Simulation summary

With optB88-vdW//r2SCAN+rVV10, we obtain for the reaction O-H* + WF6 → O-WF5* + HF on a-Al2O3 (7.2 OH/nm²) (1.11 nm² cell) (remark: r2SCAN+rVV10 missed its lab check on barriers; a higher saddle may lie on the way; one patch of a glass that a learned potential made; other bonds change too; the slab has a lower form) an ETS − E(separated reactants) of -0.63 eV.
With rev-vdW-DF2//r2SCAN+rVV10, we obtain for the reaction [C2H3O2]* + Ru(cymene)(chd) → [C2H3O2]Ru(cymene)* + chd (Ru(cymene)(chd) = (1,3-cyclohexadiene)(p-cymene)ruthenium) at a full inhibitor layer of acetic acid (bound by AcOH + NH2* → C2H3O2* + NH3; 4.3 per nm²) on non-crystalline Si3N4 with 4.3 surface NH2 and 4.3 surface NH per square nanometer (1.16 nm² cell) (remark: not checked against measurements; from a constrained structure, not a true saddle; its edge-sharing tetrahedra may be unusually reactive; one patch of a glass that a learned potential made; the slab has a lower form; the true top may be higher) an ETS − E(separated reactants) of 2.61 eV and a transition-state energy relative to the adsorbed state of 3.46 eV.
With r2SCAN on r2SCAN+rVV10 geometries, we obtain for the reaction Si-O + HCl → Si-Cl + H-O of one molecule with one Si-O bond in amorphous SiO2 with one OH group to six Si (modelled as Si36O75H6) (at one 1.61 Å bond picked for a low transition state, with the attacked Si bonded to 4 O, and the leaving O to 2 Si at an angle of 140° to the bond) (remark: barely checked against measurements; the glass is a bond-switching model; probably about 0.2 eV too low, to judge by coupled cluster on molecules; the highest of 2 saddles; a higher saddle may lie on the way) a relative TS energy ΔETS (w.r.t. the gas-phase reactant and guest-free glass) of 0.93 eV and a barrier height from the molecule's lowest-energy configuration adjacent to the bond of 1.16 eV.
With rev-vdW-DF2//r2SCAN+rVV10, we obtain for the reaction [C11H19O2]* + Hf(NMe2)4 → NMe2* + [C11H19O2]Hf(NMe2)3* (Hf(NMe2)4 = tetrakis(dimethylamido)hafnium) at a full inhibitor layer of 2,2,6,6-tetramethyl-3,5-heptanedione (enol) (bound by Hthd → C11H19O2* + ½ H2; 1.3 per nm²) on clean copper (111) surface (1.48 nm² cell) (remark: not checked against measurements; an unconfirmed saddle) an ETS − E(separated reactants) of -1.18 eV.
With rev-vdW-DF2//r2SCAN+rVV10, we obtain for the reaction Hf(NMe2)4 → Hf(NMe2)3* + NMe2* (Hf(NMe2)4 = tetrakis(dimethylamido)hafnium) at a full inhibitor layer of butanethiol (bound by BuSH → C4H9S* + ½ H2; 5.4 per nm²) on bare Pt(111) (1.67 nm² cell) (remark: not checked against measurements; a surface atom is drawn up, over an unknown barrier; from a constrained structure, not a true saddle) an ETS − E(separated reactants) of 3.22 eV, a transition-state energy relative to the adsorbed state of 3.74 eV and a change in transition-state energy on inhibition, inhibited minus uninhibited, most favourable site on each surface of 5.78 eV.
With r2SCAN+rVV10, we obtain for the reaction O-[C6H12BO2]* + MoO2Cl2 → O-MoOCl2(O[C6H12BO2])* at a full inhibitor layer of pinacolborane (bound by HBpin + H* → BC6H12O2* + H2; 2.8 per nm²) on a-SiO2 (4.1 OH/nm²) (1.45 nm² cell) (remark: not checked against measurements; an unconfirmed saddle; one patch of a glass that a learned potential made; the reference layer relaxed to a lower form; the slab has a lower form) an ETS − E(separated reactants) of 0.53 eV and a transition-state energy relative to the adsorbed state of 0.99 eV.
With r2SCAN+rVV10, we obtain for the reaction [C6H13S]* + HfCl4 → Cl* + [C6H13S]HfCl3 at a full inhibitor layer of hexanethiol (bound by HexSH → C6H13S* + ½ H2; 6.1 per nm²) on bare W(110) (1.48 nm² cell) (remark: not checked against measurements; a higher saddle may lie on the way; an unconfirmed saddle) an ETS − E(separated reactants) of 1.91 eV and a transition-state energy relative to the adsorbed state of 2.19 eV.
Calculations on the reaction Si-C + HCl → Si-Cl + H-C of one molecule with one Si-C bond in amorphous SiCN:H with a hydrogen content of 39 at.% (simulation cell Si36N22C28H54) (at one 1.92 Å bond picked for a low transition state, with the attacked Si bonded to 2 N and 2 C, and the leaving C to 1 H and 3 Si at angles of 93°, 102° and 146° to the bond) with rev-vdW-DF2 on r2SCAN+rVV10 geometries (remark: barely checked against measurements; the glass is a bond-switching model; probably about 0.2 eV too low, to judge by coupled cluster on molecules; the highest of 2 saddles) yield a relative TS energy ΔETS (w.r.t. the gas-phase reactant and guest-free glass) of -0.06 eV and a barrier height from the molecule's lowest-energy configuration adjacent to the bond of 0.29 eV.
With rev-vdW-DF2//r2SCAN+rVV10, we obtain for the reaction O-H* + Ru(tmm)(CO)3 → O-Ru(CO)3(tmm·H)* (Ru(tmm)(CO)3 = tricarbonyl(trimethylenemethane)ruthenium) at a full inhibitor layer of butylphosphonic acid (bound by BuPO3H2 + OH* → PC4H10O3* + H2O; 4.5 per nm²) on hydroxylated monoclinic ZrO2(-111), with 4.5 bridging OH per nm² (1.33 nm² cell) (remark: not checked against measurements; a structure isn't fully relaxed; from a constrained structure, not a true saddle; other bonds change too; the reference layer relaxed to a lower form) an ETS − E(separated reactants) of 6.89 eV, a transition-state energy relative to the adsorbed state of 7.40 eV and a change in transition-state energy on inhibition, inhibited minus uninhibited, most favourable site on each surface of 6.50 eV.
Calculations on the reaction [C5HF6O2]* + HfCp(NMe2)3 → NMe2* + [C5HF6O2]Hf(C5H5)(NMe2)2* (HfCp(NMe2)3 = (cyclopentadienyl)tris(dimethylamido)hafnium) at a full inhibitor layer of hexafluoroacetylacetone (enol) (bound by Hhfac + OH* → C5HO2F6* + H2O; 2.5 per nm²), less one molecule per cell, on amorphous HfO2 with 6.7 OH per nm² (1.19 nm² cell) with optB88-vdW//r2SCAN+rVV10 (remark: not checked against measurements; from a constrained structure, not a true saddle; one patch of a glass that a learned potential made; the reference layer relaxed to a lower form) yield an ETS − E(separated reactants) of 0.75 eV and a transition-state energy relative to the adsorbed state of 2.07 eV.
Calculations on the reaction Ru(tmm)(CO)3 → Ru(tmm)(CO)2* + CO (Ru(tmm)(CO)3 = tricarbonyl(trimethylenemethane)ruthenium) at a full inhibitor layer of (dimethylamino)trimethylsilane (bound by SiMe3(NMe2) + H* → SiC3H9* + C2H7N; 2.8 per nm²), less one molecule per cell, on Cu2O(100) with 5.6 bridging OH per nm² (a model of copper's native oxide) (1.43 nm² cell) with optB88-vdW//r2SCAN+rVV10 (remark: not checked against measurements) yield an ETS − E(separated reactants) of 1.08 eV, a transition-state energy relative to the adsorbed state of 1.98 eV, a change in transition-state energy on inhibition, inhibited minus uninhibited, most favourable site on each surface of 0.42 eV, a ΔE_rxn (separated reactants → adsorbed products) of 0.84 eV and a ΔE, separated reactants → separated products of 0.80 eV.
Calculations on the reaction HfCp2Cl2 → Hf(C5H5)2Cl* + Cl* (HfCp2Cl2 = dichlorobis(cyclopentadienyl)hafnium) at a full inhibitor layer of (dimethylamino)trimethylsilane (bound by SiMe3(NMe2) → SiC5H14N* + ½ H2; 1.9 per nm²) on clean ruthenium (0001) surface (1.57 nm² cell) with r2SCAN+rVV10 (remark: not checked against measurements; an unconfirmed saddle; the inhibitors move aside, over an unknown barrier) yield an ETS − E(separated reactants) of 0.03 eV, a transition-state energy relative to the adsorbed state of 0.60 eV and a change in transition-state energy on inhibition, inhibited minus uninhibited, most favourable site on each surface of 2.28 eV.
With rev-vdW-DF2 on r2SCAN+rVV10 geometries, we obtain for the reaction Si-CH3 + NH3 → Si-NH2 + CH4 of one molecule with one Si-CH3 bond in organosilicate glass (SiCOH) with one methyl group to three Si (modelled as Si30C10O55H30) (lowest found in a search over such bonds) (remark: barely checked against measurements; the glass is a bond-switching model; probably about 0.2 eV too low, to judge by coupled cluster on molecules) a relative TS energy ΔETS (w.r.t. the gas-phase reactant and guest-free glass) of 1.88 eV.
With rev-vdW-DF2//r2SCAN+rVV10, we obtain for the reaction O-H* + HfCl4 → O-HfCl3* + HCl at a full inhibitor layer of butanethiol (bound by BuSH + OH* → C4H9S* + H2O; 3.1 per nm²) on a-Ta2O5 (4.7 OH/nm²) (1.27 nm² cell) (remark: not checked against measurements; an unconfirmed saddle; one patch of a glass that a learned potential made; the slab has a lower form) an ETS − E(separated reactants) of -0.45 eV, a transition-state energy relative to the adsorbed state of 0.72 eV and a change in transition-state energy on inhibition, inhibited minus uninhibited, most favourable site on each surface of 0.69 eV.
Calculations on the reaction O-H* + MoCl5 → O-MoCl4* + HCl at a full inhibitor layer of butanethiol (bound by BuSH + OH* → C4H9S* + H2O; 2.7 per nm²), less one molecule per cell, on a-TiO2 (4.1 OH/nm²) (1.46 nm² cell) with optB88-vdW//r2SCAN+rVV10 (remark: not checked against measurements; from a constrained structure, not a true saddle; one patch of a glass that a learned potential made; the true top may be higher) yield an ETS − E(separated reactants) of -0.46 eV, a transition-state energy relative to the adsorbed state of 1.36 eV and a change in transition-state energy on inhibition, inhibited minus uninhibited, most favourable site on each surface of 0.44 eV.
Calculations on the reaction RuCp2 → C10H9Ru* + H* (by C-H scission, on the surface's metal atoms; RuCp2 = bis(cyclopentadienyl)ruthenium) at a full inhibitor layer of butylphosphonic acid (bound by BuPO3H2 → PC4H10O3* + ½ H2; 5.6 per nm²) on TiN (100), bare (1.78 nm² cell) with r2SCAN+rVV10 (remark: not checked against measurements; a surface atom is drawn up, over an unknown barrier; from a constrained structure, not a true saddle; its electronic state is in doubt) yield an ETS − E(separated reactants) of 10.56 eV, a transition-state energy relative to the adsorbed state of 11.01 eV and a change in transition-state energy on inhibition, inhibited minus uninhibited, most favourable site on each surface of 9.82 eV.